Calculated properties

* delafossite CuAlO2 (R-3m), temperature: 600, doping: 21: r2SCAN with spin-orbit coupling m*_cond (n-type, n = 10²¹ cm⁻³, T = 600 K) 0.97 m_0, n-type PF_max (600 K, τ = 10 fs) 13.4 μW/(cm K²), doping-optimised n-type power factor along the most favourable axis at 600 K for a 10 fs scattering time 28.1 μW/(cm K²), hole transport effective mass at 600 K and a carrier density of 10²¹ cm⁻³ 2.34 m_0, (S²σ)_max for hole doping (CRTA, τ = 10 fs, T = 600 K) 94.9 μW/(cm K²), doping-optimized p-type power factor along the most favorable axis at 600 K for a 10 fs scattering time 131.1 μW/(cm K²)